{"formula": "Fe7Au9", "sg": "I4/mmm, #139", "xc": "PBEsol", "remark": "not the ground state", "net magnetic moment [μB per atom]": 0.16}
{"formula": "Cu2HgGeSeTe3", "sg": "Cm, #8", "xc": "PBEsol", "formation energy [eV per atom]": -0.13}
{"formula": "LaY5Sb6", "sg": "C2/m, #12", "case": "[100], [010] shear strain component = +3%", "xc": "MS1", "density of states within about 0.4 eV of the Fermi level [states/eV per atom]": 0.145}
{"formula": "Ga3AlP2As2", "sg": "Fmm2", "case": "+1.5% biaxial strain in the (100) plane, other dimensions held", "xc": "PBEsol", "energy relative to the unstrained cell [meV/atom]": 5.033, "mean in-plane stress, positive in tension [GPa]": 2.683}